First-principles data

We ran r²SCAN+U on tetragonal MoO2 and found that its colour CIELAB (L*) is 44, its colour CIELAB (a*) is 15, its colour CIELAB (b*) is 14 and its colour CIELAB (C*) is 20.
When tetragonal La2Au4InGa3 [P-4m2, #115] is calculated with DFT (r2SCAN), the elastic constant (C11) is 137 GPa, the elastic constant (C12) is 59.8 GPa, the elastic constant (C13) is 88.7 GPa, the elastic constant (C33) is 124 GPa, the elastic constant (C44) is 39.2 GPa and the elastic constant (C66) is 25.4 GPa.
We ran DFT (r2SCAN) on tetragonal Ca2CoSn8 [P4/mmm, #123] and found that its nearest neighbours (Co–Sn) is 2.74 Å, its nearest neighbours (Sn–Sn) is 2.94 Å and its nearest neighbours (Ca–Sn) is 3.27 Å.
We ran DFT (r2SCAN) on cubic Rh3SnH [Pm-3m, #221] and found that its interband ε2 (0.5 eV) is 22, its interband ε2 (0.75 eV) is 31, its interband ε2 (1 eV) is 34, its interband ε2 (1.25 eV) is 35, its interband ε2 (1.5 eV) is 28 and its interband ε2 (2 eV) is 39.
We ran DFT (r2SCAN) on orthorhombic BaSnSi2O6 [Cmcm, #63] and found that its electrons per atom (filled shells, Ba 5p) is 5.9, its band centre from the valence band top (filled shells, Ba 5p) is -11.17 eV, its electrons per atom (filled shells, Sn 5s) is 1.6, its band centre from the valence band top (filled shells, Sn 5s) is -3.54 eV, its electrons per atom (filled shells, Sn 5p) is 1.2 and its band centre from the valence band top (filled shells, Sn 5p) is -2.80 eV.
When monoclinic Pd8Cu2Sn [C2/m, #12] is calculated with DFT (r2SCAN), the unscreened plasma energy of free electrons is 4.14 eV, the least unscreened plasma energy over polarisations is 3.74 eV, the plasmonic quality −ε1/ε2 at 633 nm is 0.47, the sunlight absorbed by an opaque piece is 33 %, the daylight through a 10 nm film is 25 % and the width of hyperbolic range is 0.00 eV.
We ran DFT (r2SCAN) on orthorhombic TiCoP [Pnma, #62] and found that its electrons per atom (filled shells, Ti 3d) is 3.1, its band centre from the Fermi level (filled shells, Ti 3d) is -2.51 eV, its electrons per atom (filled shells, Co 3d) is 8.0, its band centre from the Fermi level (filled shells, Co 3d) is -2.23 eV, its electrons per atom (filled shells, P 3p) is 3.8 and its band centre from the Fermi level (filled shells, P 3p) is -5.27 eV.
We ran r²SCAN+rVV10 on rhombohedral BaZr4Te8 [R-3m, #166] and found that its resistivity times mean free path along worst axis is 540 ×10⁻¹⁶ Ω m².
We ran r²SCAN+rVV10 on triclinic FrTaSiS5 [P-1, #2] and found that its formation energy is -1.15 eV per atom.
When tetragonal Cs2EuBr2Cl2 [I4/mmm, #139] is calculated with r²SCAN+rVV10, the band centre from the valence band top (filled shells, Br 4p) is -4.35 eV, the electrons per atom (filled shells, Cl 3p) is 5.5 and the band centre from the valence band top (filled shells, Cl 3p) is -5.64 eV.
We ran DFT (r2SCAN) on rhombohedral Sr2MgAg16 [R3m, #160] and found that its states at the Fermi level is 0.33 per eV per atom.
We ran DFT (r2SCAN) on tetragonal Pd7SbAs2 [I4/mmm, #139] and found that its electrons per atom (filled shells, Pd 4d) is 9.3, its band centre from the Fermi level (filled shells, Pd 4d) is -3.27 eV, its electrons per atom (filled shells, Sb 5s) is 1.6, its band centre from the Fermi level (filled shells, Sb 5s) is -10.03 eV, its electrons per atom (filled shells, Sb 5p) is 3.2 and its band centre from the Fermi level (filled shells, Sb 5p) is -4.51 eV.
When vendidaite (Al2(SO4)(OH)3Cl·6H2O) is calculated with r²SCAN+rVV10, the electrons per atom (filled shells, Cl 3p) is 5.6, the band centre from the valence band top (filled shells, Cl 3p) is -0.40 eV, the electrons per atom (filled shells, O 2p) is 5.0 and the band centre from the valence band top (filled shells, O 2p) is -3.19 eV.
We ran DFT (r2SCAN) on triclinic Sr5Bi3O12 [P-1, #2] and found that its nearest neighbours (Bi–O) is 2.04 Å and its nearest neighbours (Sr–O) is 2.39 Å.
We ran DFT (r2SCAN) on monoclinic Mg3Zn2As4 [C2/m, #12] and found that its electrons per atom (filled shells, Zn 3d) is 10, its band centre from the Fermi level (filled shells, Zn 3d) is -7.62 eV, its electrons per atom (filled shells, As 4s) is 1.8, its band centre from the Fermi level (filled shells, As 4s) is -11.15 eV, its electrons per atom (filled shells, As 4p) is 4.6 and its band centre from the Fermi level (filled shells, As 4p) is -3.08 eV.
We ran DFT (r2SCAN) on 189Os Mössbauer spectroscopy of orthorhombic TbOsB4 [Pbam, #55] and found that its isomer shift against a source of ¹⁸⁹Ir (Os) is 0.14 mm/s.